DFT results

| crystal | symmetry | system | method | result |
|---|---|---|---|---|
| Li2MgGeS4 | I-4, no. 82 | - | mBJ | theoretical minimum direct energy gap 4.108 eV |
| NdIrSb | I41md, no. 109 | - | MS-B86bl | net spin moment 1.03 μB per atom |
| Ta2Au | Fmmm, no. 69 | - | GGA-PBEsol | V/N 17.2 Å^3/atom |
| CuAuNiSn2 | P3m1, no. 156 | - | HSE | min. optical phonon freq. at Γ (imag. as negative) 59.64 cm^-1 |
| Ni3AuIn2 | P6/mmm, no. 191 | - | PET-OMat-S (machine-learned potential) | G_Hill 36.26 GPa; polycrystalline Young's modulus (Hill) 97.91 GPa; C11 165.0 GPa; C12 100.8 GPa; C13 67.83 GPa; C33 178.4 GPa |
| In3AlGa2P3Sb3 | P31m, no. 157 | - | PET-MAD-S 1.6 (machine-learned potential) | G_Hill 29.91 GPa; polycrystalline Young's modulus (Hill) 76.25 GPa; C11 99.02 GPa; C12 40.24 GPa; C13 27.03 GPa; C33 121.3 GPa |
| Nb3TiB2Sn2 | P3m1 | - | r²SCAN | bulk modulus B_0 150 GPa |
| Al2GeSe | I-42d, no. 122 | - | MS1 | V/N 23.9 Å^3/atom |
| Pb2CN2Cl2 | C2/m, no. 12 | - | GGA-PBEsol | hole conductivity effective mass (directional harmonic mean) 0.613 m_e; G_Hill 15.00 GPa; polycrystalline Young's modulus (Hill) 40.24 GPa; Hill-averaged Poisson ratio 0.341; isotropic aggregate V_P 3.224 km s⁻¹ |
| ScIrAl | P-62m, no. 189 | - | r²SCAN | formation energy -1.02 eV/atom |
| ordered Sn1.5Si0.5C | P1, no. 1 | pressure: 5 GPa | SCAN | N(E) within ~0.2 eV of E_F 0.112 states/eV per atom |
| SeOCl2 | P21/m, no. 11 | - | r2SCAN+D3(BJ) | median optical transition energy 6.590 eV |